Calculations on WNi (space group P4/mmm, no. 123) with DFT-LDA yield a frequency of the lowest Γ-point optical mode (negative values denote imaginary frequencies) of 176.1 cm⁻¹.
Calculations on LiSbS2 (space group R-3m) (on the lattice of LiSbSe2) with DFT (PBEsol) yield an avg. NN distance r_NN of 2.807 angstrom and a ⟨d_NN⟩ (S site, 6-fold coordination) of 2.818 angstrom.